DFT results

At the PBEsol on HSE06 geometries level, an O vacancy (charge +2; 3.5 Å into the amorphous Al2O3 from the interface; nearest its centre are O at 1.9 Å, Al at 1.9 Å and Al at 2.0 Å) in a stack of Al2O3 on Ge(001) (remark: atoms' shifts narrowly missed their lab check; one small model of the interface; includes a wider rearrangement of the stack) shows an initial-state Al 2p binding-energy shift caused by the defect (one atom 3.6 Å from the defect's centre) of 1.62 eV, an initial-state O 1s binding-energy shift caused by the defect (one atom 3.7 Å from the defect's centre, the lower in value of 2 sorts there) of -0.04 eV, an initial-state O 1s binding-energy shift caused by the defect (one atom 3.7 Å from the defect's centre, the higher in value of 2 sorts there) of 0.75 eV, an initial-state Al 2p binding-energy shift caused by the defect (one atom 3.7 Å from the defect's centre, the lower in value of 2 sorts there) of 0.79 eV and an initial-state Al 2p binding-energy shift caused by the defect (one atom 3.7 Å from the defect's centre, the higher in value of 2 sorts there) of 0.86 eV.
According to rev-vdW-DF2 on r²SCAN+rVV10 geometries, the reaction B-O + CH3OH → B-OCH3 + H-O of one molecule with one B-O bond in borophosphosilicate glass with a 3:2:14 molar ratio of boron to phosphorus to silicon (model composition Si₂₈B₆P₄O₇₅) (min. found across such bonds) (remark: the same calculation in r2SCAN+rVV10 missed its lab check on reaction energies; the glass is a bond-switching model) has a reaction energy (from the free gas and the empty glass, negative if favourable) of -0.77 eV.
At the harmonic transition-state theory on RPBE//rev-vdW-DF2 level, the reaction Ru(CH2CHCH2)2(cod)* → Ru(CH2CHCH2)2* + cod* on Ru(0001) precovered with 7.5 O per nm² (1.59 nm² cell, cod: 1,5-cyclooctadiene) (remark: may be too fast, as any rise to the separated fragments isn't counted) shows a log10 of the reaction probability per collision from the gas (300 °C, if the layer doesn't block it) of -23.7.
At the r2SCAN level, an O atom (bonded to 1 In, 1 Ga and 2 Zn; 3.65 Å from the defect) at interstitial H (charge +1; as a hydroxyl; nearest metals Zn at 2.4 Å, Zn at 2.4 Å, In at 2.5 Å, In at 2.6 Å and In at 2.7 Å) in amorphous In-Ga-Zn oxide (In:Ga:Zn = 2:1:3) (remark: not checked against measurements; a learned potential made the glass; without the cell's charged background, about 0.2 eV higher per unit of positive charge; with the core hole its sign may differ) shows an initial-state O 1s binding-energy shift (relative to its element's mean in the defect-free film) of -0.02 eV and an initial-state O 1s binding-energy shift (relative to the same atom without the defect) of 0.06 eV.
According to RPBE//r²SCAN+rVV10, the reaction NH2* + H2O2 → OOH* + NH3 (surface group's replacement) on AlN(10-10) slab whose top Al atoms each carry one NH₂ and whose top N atoms each carry one H (in-plane supercell area of 0.93 nm²) (remark: not checked against measurements; other bonds change too) has an activation barrier (from the adsorbed state) of 0.97 eV, a transition-state energy (relative to the separated reactants) of 0.80 eV and a reverse barrier (from an intermediate) of 0.21 eV.
At the r2SCAN level, a gold dopant on a gallium site in beta-Ga₂O₃ (6-fold O-coordinated Ga site, mean distance 2.00 Å, total magnetic moment 1 μB for q = +1 and 0 μB for q = 0) (remark: the host also self-traps holes; such barriers missed their lab check, and real ones can be far lower) shows a Marcus capture barrier (hole capture at charge 0) of 0.03 eV.
At the r2SCAN level, an O atom (bonded to 2 In and 1 Ga; 2.88 Å from the defect) at an O vacancy holding one H (charge +1; as H on metal; the missing O was bonded to 2 In and 2 Ga; nearest metals Ga at 1.9 Å, In at 2.1 Å, In at 2.3 Å, Ga at 2.5 Å and Ga at 3.7 Å) in amorphous indium gallium oxide with an atomic In:Ga ratio of 1:2 (remark: such values missed their lab check; a learned potential made the glass; the structure isn't a minimum in HSE06) shows a quadrupole coupling C_Q of ¹⁷O of 5.63 MHz and a field-gradient asymmetry η of 0.55.
According to r²SCAN+rVV10, the reaction N(surface) + 3 HBr(g) → 3 Br(surface) + NH3(g) on rearranged form of bare β-Si3N4(0001), after replacing 2.0 N per nm² by 3 Br each (1.50 nm² cell) (remark: not checked against measurements; a rebuilt layer, which a real surface needn't reach; its edge-sharing tetrahedra may be unusually reactive) has a mean reaction energy (from zero up to this coverage) of -7.42 eV and a mean reaction energy (from 1.3 per nm² up to this coverage) of -7.92 eV.